Q: What does TASK give for GaS (space group Pnnm)?
A: The electron effective mass is 0.46 m₀.

Q: What does optB88-vdW give for Ag4Ga4S6TeSe (space group P1)?
A: The electron effective mass is 0.13 m₀.

Q: What does HSE06 give for ordered Ag2ZnSi0.5Ge0.5Se2Te2 (space group C2)?
A: The electron effective mass is 0.14 m₀.

Task: estimate the HSE06 result for rock salt CaO (-1.2% biaxial strain in the (110) plane) (remark: doubtful).
Answer: electron effective mass 0.54 m₀
As measured, unstrained CaO (phase not stated) has an electron mass of 0.68 m_e (700 to 800 K, polaron, Hall mobility).

Task: estimate the PBEsol result for Ca1 K2 Se2 (space group P-3m1) (+1.6% biaxial strain in the (10-10) plane).
Answer: electron effective mass 0.25 m₀

Q: What does PBEsol give for Ge1 Se4 Sr1 Zn1 (space group Ama2)?
A: The electron effective mass is 0.40 m₀.

Q: What does HISS give for C13H16Ru (space group P2_12_12_1) (at 2 GPa)?
A: The electron effective mass is 3.06 m₀.

Q: What does r²SCAN give for As4GeS8 (space group F-43m) (remark: doubtful: two programs disagree under PBEsol)?
A: The electron effective mass is 0.28 m₀.

Task: estimate the HSE06 result for Rb3SbF6 (space group R3).
Answer: electron effective mass 1.77 m₀

Q: What does vdW-DF2 give for Cd1 I3 Na1 (space group R-3) (-2% biaxial strain in the (0001) plane)?
A: The electron effective mass is 0.25 m₀.

Task: estimate the MGGAC result for Au2MoO4 (space group Fd-3m).
Answer: electron effective mass 1.24 m₀

Q: What does PBEsol+D3(BJ) give for CsCl-type BaS (at 1.5 GPa)?
A: The electron effective mass is 0.29 m₀.

Q: What does LDA give for Se (space group C222_1) (-2% uniaxial strain along [010]) (remark: doubtful: it relaxed to a cell whose proportions differ from the given one's by over 8%)?
A: The electron effective mass is 0.89 m₀.

Q: What does r²SCAN give for MgCd4S2Se3 (space group R3m)?
A: The electron effective mass is 0.14 m₀.

Task: estimate the LDA result for Cl7 F1 Ge2 Ti1 (space group Cm) (remark: doubtful).
Answer: electron effective mass 1.77 m₀

Task: estimate the HSE06+D3 result for C9H8BrNO2 (space group P-1) (at 2 GPa) (remark: doubtful).
Answer: electron effective mass 4.42 m₀

Q: What does PBEsol give for Be1 Mg2 Se2 Te1 (space group P3m1)?
A: The electron effective mass is 0.19 m₀.

Task: estimate the LDA result for C6H9N3S2 (space group P2_1) (-3% biaxial strain in the (001) plane).
Answer: electron effective mass 2.18 m₀

Q: What does r²SCAN+D3(BJ) give for Bi2 Sb4 Se9 (space group P-1)?
A: The electron effective mass is 0.14 m₀.

Task: estimate the HSE06 result for La2 Na1 Te4 Tl1 (space group P2/m) (remark: doubtful).
Answer: electron effective mass 0.54 m₀

Task: estimate the rVV10 result for CH6N4O4 (space group P2_1/c) (at 2 GPa) (remark: doubtful).
Answer: electron effective mass 4.51 m₀

Q: What does r²SCAN+D3(BJ) give for C6H22Br4N2Sn (space group P-1) (at 2 GPa)?
A: The electron effective mass is 1.05 m₀.

Task: estimate the rVV10 result for C8H12N4 (space group P-1) (+2.4% uniaxial strain along [001], other dimensions held) (remark: doubtful).
Answer: electron effective mass 4.05 m₀

Q: What does rVV10 give for C7H3ClN2O2 (space group P-1) (at 6 GPa) (remark: doubtful)?
A: The electron effective mass is 4.32 m₀.